beta-lithium phosphate was studied in r2SCAN (remark: signs depend on the cell's orientation), where its ionic contribution to the Pockels coefficient r33 equals 0.82 pm/V, its ionic contribution to the Pockels coefficient r13 equals -0.44 pm/V, its ionic contribution to the Pockels coefficient r23 equals -0.42 pm/V, its ionic contribution to the Pockels coefficient r51 equals -0.32 pm/V and its ionic contribution to the Pockels coefficient r42 equals -0.31 pm/V.